Relaxed structures from a DFT study of these cases:
- bulk wurtzite Al0.67Sc0.33N; ordered alloy with zigzag chains of the rarer cation, stress-free
- bulk rock-salt TiN; stress-free
- a shorted capacitor of wurtzite Al0.67Sc0.33N (0001) between Ti-ended TiN(111) electrodes; 8 cation planes thick, ordered alloy with zigzag chains of the rarer cation, rock-salt TiN strained to fit the film, abrupt single-domain model

They can include metastable forms, forms that only their symmetry keeps from distorting, and reference structures, such as a clean host or a free molecule. Many lattices were held, and may come from another functional. Learned potentials proposed many of the starting structures, and made any amorphous part.

A periodic stack of film and electrode (32 Al, 73 N, 16 Sc and 32 Ti atoms), relaxed in r2SCAN+rVV10 with its third lattice vector free:
153
Lattice="5.6364 0 0 0 9.8101 0 0.1409 -4.881 29.927" pbc="T T T"
N 2.952 1.836 1.731
N 0.136 3.077 1.738
N 0.137 6.744 1.734
N 2.957 7.981 1.735
N 5.497 0.005 2.038
N 2.678 4.908 2.052
Sc 1.98 0.003 2.291
Sc 4.8 4.911 2.291
Al 4.703 1.694 2.442
Al 1.886 3.213 2.445
Al 1.888 6.604 2.446
Al 4.707 8.126 2.444
N 4.612 1.803 4.289
N 1.795 3.098 4.293
N 1.801 6.715 4.294
N 4.62 8.017 4.29
N 2.069 -0.001 4.403
N 4.885 4.911 4.412
Sc 5.608 0.007 4.813
Sc 2.779 4.904 4.79
Al 2.844 1.666 4.94
Al 5.658 3.232 4.93
Al 0.028 6.587 4.931
Al 2.852 8.146 4.94
N 2.908 1.767 6.805
N 0.082 3.133 6.792
N 0.095 6.689 6.794
N 2.925 8.04 6.807
N 5.51 0.01 6.912
N 2.679 4.9 6.894
Sc 4.746 4.912 7.346
Sc 1.939 -0.005 7.413
Al 4.699 1.664 7.435
Al 1.871 3.236 7.403
Al 1.885 6.571 7.399
Al 4.718 8.161 7.437
N 4.632 1.775 9.304
N 1.788 3.15 9.274
N 1.822 6.646 9.265
N 4.682 8.065 9.312
N 4.81 4.916 9.45
N 2.081 -0.018 9.501
Al 2.835 1.691 9.913
Al 5.638 3.246 9.892
Sc 2.753 4.894 9.924
Al 5.675 6.572 9.893
Al 2.877 8.092 9.91
Sc 5.612 0.017 10.064
N 2.976 7.811 11.747
N 2.775 1.901 11.761
N 5.655 3.194 11.778
N 0.112 6.58 11.763
N 4.682 0.15 11.983
N 2.654 4.866 12.098
N 0.411 -0.343 12.251
Al 4.724 -1.804 12.399
Sc 2.377 -0.087 12.399
Al 4.487 1.926 12.428
Sc 4.735 4.939 12.41
Al 1.849 6.555 12.434
Al 1.759 3.23 12.453
N 4.604 -1.84 14.277
N 4.581 1.889 14.286
N 1.745 3.1 14.331
N 1.781 6.708 14.314
Sc 5.617 0.013 14.5
N 4.853 4.926 14.606
N 2.142 -0.004 14.664
Sc 2.725 4.9 14.776
Al 2.878 -1.724 14.957
Al 2.852 1.72 14.959
Al 5.643 3.237 14.974
Al 5.668 6.61 14.955
N 5.437 0.016 16.713
N 2.946 -1.846 16.844
N 2.929 1.851 16.844
N 0.111 6.743 16.842
N 0.09 3.101 16.859
N 2.591 4.91 16.882
Sc 1.879 0 17.147
Al 4.725 -1.589 17.33
Al 4.712 1.612 17.334
Sc 4.705 4.93 17.295
Al 1.868 3.271 17.393
Al 1.877 6.551 17.395
Ti 1.937 4.907 19.834
Ti 0.456 -2.473 19.853
Ti 3.296 -2.408 19.851
Ti 4.745 0.003 19.865
Ti 3.277 2.436 19.851
Ti 0.472 2.499 19.86
Ti 1.893 0.01 20.028
Ti 4.717 4.919 20.064
N 1.881 -1.639 21.095
N 4.71 -1.622 21.096
N 0.476 0.848 21.099
N 3.321 0.829 21.098
N 1.893 3.284 21.095
N 4.698 3.261 21.105
N 0.512 5.736 21.107
N 3.291 5.756 21.105
Ti 1.895 -3.254 22.332
Ti 4.713 -3.243 22.348
Ti 0.478 -0.803 22.338
Ti 3.308 -0.807 22.342
Ti 4.711 1.648 22.333
Ti 1.894 1.655 22.341
Ti 0.492 4.098 22.348
Ti 3.295 4.1 22.341
N 0.484 -2.436 23.637
N 3.3 -2.439 23.644
N 1.892 0.013 23.635
N 4.71 0.013 23.628
N 0.481 2.464 23.642
N 3.302 2.468 23.636
N 1.892 4.921 23.629
N 4.711 4.919 23.637
Ti 1.886 -1.623 24.921
Ti 4.712 -1.614 24.928
Ti 0.475 0.82 24.926
Ti 3.305 0.829 24.926
Ti 1.893 3.291 24.926
Ti 4.704 3.281 24.923
Ti 0.488 5.734 24.928
Ti 3.293 5.725 24.926
N 4.699 -3.255 26.135
N 1.881 1.65 26.134
N 0.48 4.132 26.15
N 1.907 -3.261 26.175
N 0.47 -0.814 26.17
N 3.298 -0.773 26.15
N 4.725 1.643 26.175
N 3.288 4.09 26.169
Ti 0.473 -2.463 27.343
Ti 3.311 -2.374 27.344
Ti 1.877 0.022 27.338
Ti 3.291 2.441 27.341
Ti 0.494 2.53 27.343
Ti 4.695 4.927 27.335
Ti 4.72 0.016 27.415
Ti 1.902 4.92 27.413
N 4.691 -3.095 28.986
N 1.864 -1.759 28.963
N 1.873 1.808 28.987
N 4.684 3.145 28.961
N 4.94 0.026 29.573
N 2.124 4.929 29.566
Al 2.938 -3.22 29.821
Al 5.75 -1.639 29.828
Al 5.757 1.686 29.823
Al 2.933 3.265 29.826
Sc 5.699 4.93 29.844
Sc 2.879 0.024 29.85
